Calculated properties

rhombohedral Cs2RbAg3As2 (R-3m, #166)
functional: OFR2
formation energy: -0.37 eV per atom